Calculated properties

1. PtGe$_{2}$ (Pnnm, #58), isolated Si impurity: r²SCAN (remark: it replaces Ge; with a chemical potential of 0.0 eV for the replaced atom) enthalpy of solution from the pure element -0.12 eV
2. orthorhombic Co$_{2}$P: r²SCAN net spin moment 0.00 μB per atom
3. monoclinic NaSbS2 (C2/c), Te on Sb's site, in the growth that favours it most: r2SCAN with HSE06 band edges defect formation energy at the valence band maximum (q = +1) -0.13 eV, defect formation energy at the valence band maximum (q = 0) 0.66 eV, defect formation energy at the valence band maximum (q = -1) 0.99 eV
4. C$_{3}$H$_{3}$InO$_{6}$ (P6$_{3}$, #173), Zn$_{\mathrm{In}}$: HSE06 (remark: further charges may be stable) ε(0/-) − E$_{v}$ 1.24 eV, E$_{c}$ − ε(0/-) 5.57 eV
5. HgCdSeS (R3m, #160), (11$\bar{2}$0)-oriented surface, HgCdSeS termination above HgCdSeS, from the bulk band edges: HSE06 valence band maximum below the vacuum level 5.84 eV
6. Zr$_{9}$S$_{2}$ (I4$_{1}$/amd, #141), (101)-oriented surface, ZrS$_{2}$ termination above 2 Zr: r²SCAN E$_{vac}$ − E$_{F}$ 3.41 eV
7. SrTiSiO5 (C2/c), Sr vacancy: r2SCAN with HSE06 band edges (remark: further charges may be stable) ε(2+/-) − E$_{v}$ 1.06 eV, E$_{c}$ − ε(2+/-) 3.46 eV, ε(-/2-) − E$_{v}$ 1.18 eV, E$_{c}$ − ε(-/2-) 3.35 eV
8. BaAu2S2 (I41/amd), (103) surface, ending in half a plane of Au over S, from the bulk band edges: HSE06 EA 2.85 eV
9. MgCd$_{2}$ZnO$_{4}$ (Imma, #74), N$_{\mathrm{O}}$, 8i site at (0.23, 0.25, 0.49): r2SCAN with HSE06 band edges number of unpaired electrons (q = +1) 2, number of unpaired electrons (q = 0) 1, number of unpaired electrons (q = -1) 0.00
10. Mg3V2Al18 (Fd-3m), (111) surface, ending in 3 Al over 3 Al and 6 Al: r²SCAN E$_{vac}$ − E$_{F}$ 4.50 eV
11. InGa$_{2}$N$_{3}$ (Cmc2$_{1}$, #36), In$_{\mathrm{Ga}}$, chemical potentials set by the host's decomposition products: r2SCAN with HSE06 band edges defect formation enthalpy with the Fermi energy at midgap 0.39 eV
12. cubic Y$_{2}$O$_{3}$, B$_{\mathrm{Y}}$, site at 0 0 0, multiplicity 8, Wyckoff letter a: r2SCAN with HSE06 band edges (remark: further charges may be stable) ZPL of the conduction-band-to-defect transition (initial charge state +1) 4.28 eV, relaxation energy for electron capture in charge state +1 1.12 eV, mean phonon energy E$_{ph}$ for capture of an electron by the +1 charge state 49 meV, HR factor S, lower limit (e⁻ capture, charge state +1) 22.7, classical barrier for nonradiative electron capture in the +1 charge state 2.22 eV, luminescence band maximum for radiative capture of an electron by the defect with charge +1 3.16 eV